DFT results

| Compound | Space group | Functional | Calculated band gap [eV] |
|---|---|---|---|
| CeSe2S | P21/m | HSE06 hybrid DFT | 1.46 |